Simulation summary

Within B3LYP-D4/C-PCM with no outer waters, aqueous [Sr(NH2OH)(OH)(H2O)6]⁺ (dodecahedral, singlet, ligand bound by 1 amine N, protonated at O on N; ligand, in any protonation state: hydroxylamine) is found to have a bond length from Sr to the ligand's amine N of 2.787 Å, a bond length from Sr to hydroxide of 2.469 Å, a shortest bond length from Sr to water of 2.624 Å and a longest bond length from Sr to water of 2.686 Å.